Q: What does r²SCAN+U give for a random alloy of Cr0.25Ru0.75O2 (space group P42/mnm)?
A: The formation enthalpy is -1.50 eV atom⁻¹.

Task: estimate the r2SCAN meta-GGA result for a random solid solution of Mg0.625Cr0.375O (space group Fm-3m, cubic) (remark: The cell didn't keep the structure that is given, since it was strained by 7%, so its values are those of a distorted form).
Answer: formation enthalpy -2.47 eV atom⁻¹